{"compound": "FeSi2 (iron disilicide)", "space_group": "Cmce, #64", "method": "HSE06+D3", "calculated energy band gap [eV]": 1.8, "measured": "band gap = 0.85 eV (orthorhombic β, 298 K, direct)"}
{"compound": "Rh2O3 (dirhodium trioxide)", "space_group": "R-3c, #167", "system": "on the r2SCAN structure", "method": "CAM-B3LYP", "calculated energy band gap [eV]": 6.0, "measured": "band gap = 1.4 eV (I)"}
{"compound": "alpha-Hg3K2S8Sn2", "system": "on the r2SCAN+rVV10 structure", "method": "B3LYP", "calculated energy band gap [eV]": 2.4, "measured": "band gap = 2.39 eV (α, orthorhombic)"}
{"compound": "Cs2O12TeW3", "space_group": "P63, #173", "method": "HSE06, corrected for spin-orbit coupling", "calculated energy band gap [eV]": 3.9}